Computed values

ZnO (P63mc) with P on 6.25% of the Zn sites (2.6×10²¹ cm⁻³) (periodic array of neutral dopants, at the undoped r2SCAN lattice, a competing form, site symmetry 3m) was studied in DFT (r2SCAN) (remark: not checked against measurements), where its energy relative to the preferred form with site symmetry m equals 1.10 eV, its mean P nearest-neighbour bond length equals 1.546 Å, its shortest P nearest-neighbor distance equals 1.540 Å, its max. P NN distance equals 1.566 Å and its shift of P away from its nominal lattice site equals 0.04 Å.